Ge<sub>2</sub>Bi<sub>2</sub>Se<sub>5</sub> in P-3m1
functional: r2SCAN+rVV10
V/N: 25.9 Å³/atom